Calculated properties

| Formula | Space group | Case | Functional | Remark | Result | lab value |
|---|---|---|---|---|---|---|
| Mg2Hg2Zn3CuS8 | Pm | - | optPBE-vdW | - | reflectance at 589 nm 18.00 %; refractive index at 589 nm 2.440; extinction coefficient at 589 nm 0.264; refractive index at 193 nm 2.578; extinction coefficient at 193 nm 1.667 | - |
| SrNbF<sub>6</sub> | Fm-3m, cubic | -3.6% uniaxial strain along [110] | PBEsol | - | reflectance at 589 nm 3.042 %; refractive index at 589 nm 1.423; extinction coefficient at 589 nm 0.004; extinction coefficient at 193 nm 0.053 | - |
| Zr<sub>2</sub>InGe | P4/mmm, tetragonal | on the lattice of Ti2InGe | r2SCAN | - | reflectance at 589 nm 63.19 %; refractive index at 589 nm 2.966; extinction coefficient at 589 nm 4.062; refractive index at 193 nm 1.898; extinction coefficient at 193 nm 2.700 | - |
| InTe | Fm-3m, cubic | +2% uniaxial strain along [110] | rMGGAC | doubtful: the run may have ended in a false, metastable or unconverged electronic or spin state | reflectance at 589 nm 26.95 %; refractive index at 589 nm 3.075; extinction coefficient at 589 nm 0.483; refractive index at 193 nm 1.569; extinction coefficient at 193 nm 1.637 | - |
| Mg4TiAg5 | P4/mmm | - | LAK | - | reflectance at 589 nm 60.25 %; refractive index at 589 nm 2.107; extinction coefficient at 589 nm 3.398; refractive index at 193 nm 0.898; extinction coefficient at 193 nm 1.471 | - |
| LaYbH<sub>2</sub>O<sub>4</sub> | Pm, monoclinic | -1.6% biaxial strain in the (100) plane | HSE06+BSE | - | reflectance at 589 nm 11.32 %; refractive index at 589 nm 2.014 | - |
| YWAs3 | P21/m | -1.5% biaxial strain in the (001) plane | PBEsol | - | reflectance at 589 nm 40.81 %; refractive index at 589 nm 2.667; extinction coefficient at 589 nm 2.139; refractive index at 193 nm 1.571; extinction coefficient at 193 nm 1.748 | - |
| VMo<sub>3</sub> | Fm-3m, cubic | at 7.5 GPa | SG4 | - | reflectance at 589 nm 61.37 %; refractive index at 589 nm 3.951; extinction coefficient at 589 nm 4.050; refractive index at 193 nm 0.843; extinction coefficient at 193 nm 3.229 | - |
| InNbS3 | P21/m | - | MS0 | - | reflectance at 589 nm 40.88 %; refractive index at 589 nm 3.587; extinction coefficient at 589 nm 1.797; refractive index at 193 nm 1.507; extinction coefficient at 193 nm 2.324 | - |
| FeAg2Cu3Sn6 | P3m1 | - | PBEsol | - | reflectance at 589 nm 73.76 %; refractive index at 589 nm 2.321; extinction coefficient at 589 nm 4.936; refractive index at 193 nm 0.801; extinction coefficient at 193 nm 1.991 | - |
| TaAs | Pnma | - | r2SCAN | - | reflectance at 589 nm 46.73 %; refractive index at 589 nm 3.624; refractive index at 193 nm 2.298; extinction coefficient at 193 nm 2.521 | - |
| WMoPd<sub>4</sub> | P4/mmm, tetragonal | +1.5% shear strain between [001] and [110] | MVS | - | reflectance at 589 nm 64.10 %; refractive index at 589 nm 2.358; extinction coefficient at 589 nm 3.873; refractive index at 193 nm 0.973; extinction coefficient at 193 nm 2.413 | - |
| L12 PtNi<sub>3</sub> | Pm-3m, cubic | - | TPSS | - | reflectance at 589 nm 70.71 %; refractive index at 589 nm 2.388; extinction coefficient at 589 nm 4.598; refractive index at 193 nm 1.360; extinction coefficient at 193 nm 1.796 | - |
| SiC | P3m1, trigonal | - | HSE06+BSE | - | reflectance at 589 nm 21.10 %; refractive index at 589 nm 2.700 | SiC (phase not stated): refractive index 2.68 (average index) |
| YCoIn5 | P4/mmm | - | WC | - | reflectance at 589 nm 66.59 %; refractive index at 589 nm 3.702; extinction coefficient at 589 nm 4.713; refractive index at 193 nm 0.689; extinction coefficient at 193 nm 2.232 | - |
| MgHfYAg | P4mm, tetragonal | - | revTPSS | - | reflectance at 589 nm 58.84 %; refractive index at 589 nm 2.711; extinction coefficient at 589 nm 3.546; refractive index at 193 nm 1.095; extinction coefficient at 193 nm 1.699 | - |
| CrB-type NbB | Cmcm | +3% biaxial strain in the (010) plane | r2SCAN-L | - | reflectance at 589 nm 51.30 %; refractive index at 589 nm 3.176; extinction coefficient at 589 nm 2.941; refractive index at 193 nm 1.834; extinction coefficient at 193 nm 2.302 | - |
| SrPbZnSb<sub>2</sub> | Cmc2<sub>1</sub>, orthorhombic | - | optPBE-vdW | - | reflectance at 589 nm 56.03 %; refractive index at 589 nm 4.303; extinction coefficient at 589 nm 3.321; refractive index at 193 nm 0.565; extinction coefficient at 193 nm 1.826 | - |
| In<sub>4</sub>NSb<sub>3</sub> | Pmm2, orthorhombic | - | PBEsol | - | reflectance at 589 nm 41.89 %; refractive index at 589 nm 3.973; extinction coefficient at 589 nm 1.618; refractive index at 193 nm 0.879; extinction coefficient at 193 nm 2.125 | - |
| Ga<sub>2</sub>B<sub>2</sub>N<sub>3</sub>As | P3m1, trigonal | - | r2SCAN+rVV10 | - | reflectance at 589 nm 74.43 %; refractive index at 589 nm 0.654; extinction coefficient at 589 nm 2.738; refractive index at 193 nm 1.438; extinction coefficient at 193 nm 1.704 | - |
| Mg<sub>3</sub>IrO<sub>6</sub> | R-3, rhombohedral | -1% biaxial strain in the (0001) plane | PBEsol | - | reflectance at 589 nm 30.65 %; refractive index at 589 nm 1.615; extinction coefficient at 589 nm 1.574; refractive index at 193 nm 1.995; extinction coefficient at 193 nm 1.322 | - |
| Rb<sub>3</sub>ReO<sub>4</sub> | Imm2, orthorhombic | +1.2% uniaxial strain along [001] | r2SCAN0 | - | reflectance at 589 nm 7.959 %; refractive index at 589 nm 1.786; extinction coefficient at 589 nm 0.000; refractive index at 193 nm 2.079; extinction coefficient at 193 nm 0.319 | - |
| Ti<sub>4</sub>N<sub>5</sub> | I4/m, tetragonal | +3.6% shear strain between [110] and [001] | r2SCAN | - | reflectance at 589 nm 39.87 %; refractive index at 589 nm 3.583; extinction coefficient at 589 nm 1.682; refractive index at 193 nm 2.170; extinction coefficient at 193 nm 1.973 | - |
| CrAs | I4<sub>1</sub>md, tetragonal | on the lattice of VAs | MS1 | doubtful | reflectance at 589 nm 47.55 %; refractive index at 589 nm 3.210; extinction coefficient at 589 nm 2.599; refractive index at 193 nm 1.595; extinction coefficient at 193 nm 2.736 | - |
| AlBPSb | Pm, monoclinic | -3% biaxial strain in the (001) plane | N12 | - | reflectance at 589 nm 35.62 %; refractive index at 589 nm 3.730; extinction coefficient at 589 nm 0.894; refractive index at 193 nm 1.329; extinction coefficient at 193 nm 2.800 | - |
| SnPTe<sub>3</sub> | P2<sub>1</sub>/m, monoclinic | - | TPSS | - | reflectance at 589 nm 54.67 %; refractive index at 589 nm 3.764; extinction coefficient at 589 nm 3.244; refractive index at 193 nm 0.918; extinction coefficient at 193 nm 1.954 | - |
| NiAuSb<sub>4</sub> | P4/mmm, tetragonal | - | TM | - | reflectance at 589 nm 71.30 %; refractive index at 589 nm 2.120; extinction coefficient at 589 nm 4.451; refractive index at 193 nm 0.857; extinction coefficient at 193 nm 2.228 | - |
| WPtCu | I4mm | - | r2SCAN | - | reflectance at 589 nm 51.44 %; refractive index at 589 nm 3.391; refractive index at 193 nm 1.433; extinction coefficient at 193 nm 2.405 | - |
| RbCuAlF6 | P312 | - | r2SCAN | - | reflectance at 589 nm 2.900 %; refractive index at 589 nm 1.410; extinction coefficient at 589 nm 0.018; refractive index at 193 nm 1.356; extinction coefficient at 193 nm 0.013 | - |
| MgO<sub>10</sub> | P4/mmm, tetragonal | - | rev-vdW-DF2 | - | reflectance at 589 nm 94.71 %; refractive index at 589 nm 0.063; extinction coefficient at 589 nm 1.907; refractive index at 193 nm 1.084; extinction coefficient at 193 nm 0.539 | - |
| Al<sub>2</sub>Ga<sub>2</sub>N<sub>3</sub>As | P3m1, trigonal | - | PBEsol | - | reflectance at 589 nm 12.97 %; refractive index at 589 nm 2.010; extinction coefficient at 589 nm 0.422; refractive index at 193 nm 2.209; extinction coefficient at 193 nm 1.785 | - |
| ordered In0.5Ga0.5Al4As2Bi3 | Pm | - | r2SCAN | - | reflectance at 589 nm 39.59 %; refractive index at 589 nm 4.133; extinction coefficient at 589 nm 1.009; refractive index at 193 nm 0.951; extinction coefficient at 193 nm 2.308 | - |